{"compound": "α-spodumene (AlLiSi₂O₆)", "method": "vdW-DF-cx", "isotropic shear modulus [GPa]": 80.5, "isotropic Young's modulus [GPa]": 202, "isotropic Poisson's ratio": 0.258, "elastic constant C11 [GPa]": 216, "elastic constant C12 [GPa]": 92.0, "elastic constant C13 [GPa]": 98.3, "experiment": "shear modulus 72 GPa (spodumene, single crystal, 298 K, isotropic average), Poisson's ratio 0.26 (spodumene, isotropic Voigt-Reuss-Hill average from single-crystal elastic constants); AlLiSi2O6 (keatite type, P41212): Young's modulus 118 GPa (ceramic)"}